First-principles data

crystal & space group & case & method & theoretical band gap [eV] \\
\hline
BaCaAsF & P4/nmm & start: HSE06 & GW (G0W0@HSE06) & 3.0 \\